{"compound": "Ga8Te2Se3S3", "space_group": "P3m1", "system": "Si substituting for Ga (site 2 of 8), 1 in 24", "method": "PBE+D3(BJ)", "lattice constant a [Å]": 3.787, "lattice constant c [Å]": 31.67, "mean distance from the doped site to its 4 nearest neighbours [Å]": 2.547, "change in volume per atom [%]": -0.324}
{"compound": "TiPdGe", "space_group": "P-62m", "system": "Sn substituting for Ge (next to 6 Pd and 3 Ti), 1 in 9", "method": "DFT (r2SCAN)", "density of states within about 0.4 eV of the Fermi level [states/eV per atom]": 0.590}
{"compound": "monoclinic Ga₂O₃", "method": "DFT (PBE)", "lattice constant a [Å]": 12.47, "lattice constant b [Å]": 3.088, "lattice constant c [Å]": 5.883, "density [g/cm³]": 5.657, "mean distance to the nearest neighbour [Å]": 1.890, "β of the conventional cell [°]": 103.7, "lab value": "a = 4.982, c = 13.433 Å (298 K, on the paper's own axes), density 5.96 g/cm³ (β)"}
{"compound": "Zr₂Ge₂PCl", "space_group": "P4mm", "method": "DFT (PBE)", "density of states within about 0.4 eV of the Fermi level [states/eV per atom]": 0.232}
{"compound": "Cu4OS", "space_group": "P-43m", "method": "PBE+U", "mean electron mass [m_e]": 0.48}
{"compound": "diamond-cubic Ge(111) slab", "space_group": "Fd-3m", "system": "6.7 Å film, hydrogen-capped", "method": "HSEsol", "theoretical band gap [eV]": 1.21}
{"compound": "TiSi₃C₄", "space_group": "P3m1", "method": "DFT (LDA)", "lattice constant a [Å]": 3.120, "lattice constant c [Å]": 10.25}
{"compound": "alpha-B(0001) slab", "space_group": "R-3m", "system": "4.2 Å film", "method": "DFT (LDA)", "theoretical band gap [eV]": 0.00, "lab value": "bulk B (phase not stated): band gap 1.6 eV (298 K, indirect)"}
{"compound": "SnGe", "space_group": "R-3m", "system": "(0001) surface, 7.1 Å film, hydrogen-capped", "method": "DFT (PBEsol)", "ionization energy [eV]": 4.59}
{"compound": "V2RuCoSi2", "space_group": "Pmn21", "system": "(100) surface, 5.5 Å film", "method": "DFT (PBE)", "density of states within about 0.2 eV of the Fermi level [states/eV per atom]": 1.145}
{"compound": "In₂PSb", "space_group": "P-4m2", "system": "As substituting for Sb, 1 in 8", "method": "PET-OMAD-S+D3(BJ) (machine-learned potential)", "substitution energy [eV]": -0.38}
{"compound": "CsCl-type RuZr(110) slab", "system": "9.1 Å film", "method": "SevenNet-l3i5 (machine-learned potential)", "surface energy [J/m2]": 1.76}